Simulation summary

According to DFT (PBEsol), tetragonal V₄CrCo₃ (space group P4/mmm) (+2% biaxial strain in the (001) plane) has a strain perpendicular to the (001) plane of -2.231 %.

According to DFT (PBEsol), ZrTi3Bi2P2 (space group P3m1) (remark: without LO-TO splitting) has a highest optical phonon frequency at Γ of 412 cm⁻¹.

According to DFT (r2SCAN), orthorhombic Cs₃AuGe₄ (space group Pmmn) (-1.5% uniaxial strain along [010], other dimensions held) has a strain energy E_s of 0.969 meV atom⁻¹ and an applied uniaxial stress (σ > 0 for tension) of -0.393 GPa.

According to GW (G0W0 from PBEsol), tetragonal Ga₅H₉ (space group I4mm) has an onset of the high-absorption region (α ≥ 10/μm) of 4.763 eV, a power reflection coefficient at 589 nm of 10.61 %, a real refractive index (589 nm) of 1.966, an absorption index k at 589 nm of 0.000, a real refractive index (193 nm) of 2.075 and an absorption index k at 193 nm of 1.324.

At the DFT (PBEsol) level, Na2AgBiS4 (space group P-42c) (P-4 order with 67% unlike pairs) shows an energy relative to the ordered I-4 structure of 33.47 meV atom⁻¹.

At the DFT (r2SCAN) level, trigonal In₃Y₄BN₈ (space group P3m1) (at 10 GPa) shows a V/N of 15 Å³ per atom.

According to PET-OMat-S+D3(BJ) (machine-learned potential), trigonal Bi₂SbTe₃ (space group P-3m1) has a V/N of 33 Å³ per atom.

At the MGGAC level, monoclinic HgSiSe (space group P2₁/m) shows a power reflection coefficient at 589 nm of 62.44 %, a real refractive index (193 nm) of 0.986 and an absorption index k at 193 nm of 1.685.

At the hybrid DFT (HSE06) level, tetragonal Hg₂SnSiAs₄ (space group I-42m) shows an average DOS within approximately ±0.2 eV of the Fermi level of 0.021 states/eV per atom.

According to PBEsol+DMFT, orthorhombic MnCoSi (-2% uniaxial strain along [010]) has a largest lasting magnetic moment of any d shell in the paramagnetic regime of 2.862 μB and a max. d-shell μ_inst of 3.175 μB.

According to rigid-ion Morse (force field), monoclinic Ba₃Sr₂ZnO₆ (space group C2) has a V/N of 18 Å³ per atom.

At the r2SCAN+rVV10 level, trigonal SnIn₄Te₇ (space group P-3m1) shows a formation energy per atom of -0.4 eV/atom.

At the hybrid DFT (HSE06) level, monoclinic ZnPtAg₃ (space group Cm) (remark: doubtful: it includes the strain energy of another functional's geometry) shows a formation energy per atom of -0.1 eV/atom.

According to DFT (PBEsol), tetragonal Rh₄IrPtAl₆ (space group P4/mmm) has a formation energy per atom of -1.0 eV/atom.

At the hybrid DFT (HSE06) level, cubic Laves phase LaIr₂ shows a calculated band-gap energy of 0.0 eV. Experimentally, it has a band gap of 0 eV (a metal, no gap).

According to mBEEF, tetragonal Fr₂CuBr₅ (space group P4/mmm) has an average DOS within approximately ±0.2 eV of the Fermi level of 0.476 states/eV per atom.